Simulation summary

1. GeSnO3 (#38): GGA-PBE average electron effective mass 0.36 m_e
2. YLuO3 (#156), ordering with P3m1 symmetry, 33% of pairs unlike: HSEsol calculated E_gap 5.46 eV
3. LiRh4Au2Cd (#47): PET-OMat-S (machine-learned potential) GH 48.49 GPa, aggregate Young's modulus Y (VRH) 130.0 GPa
4. ZrCoH2 (Cmmm): GGA-PBE average volume per atom 8.8 Å^3/atom
5. NiSnO2Cl2, free-standing 2D crystal, uniaxial ε = +0.75% along the shortest lattice translation: rSCAN total magnetic moment per atom 0.33 μB/atom
6. YScLa2O6 (#164): GGA-PBEsol average volume per atom 15.8 Å^3/atom
7. ScBiFe2O6 (R3), no spin: r²SCAN (remark: doubtful: it includes the strain energy of another functional's geometry) relative energy vs. the run started from ferromagnetic order 769.6 meV per Fe atom
8. spinel Ni2GeO4: PET-OMat-S (machine-learned potential) average volume per atom 10.3 Å^3/atom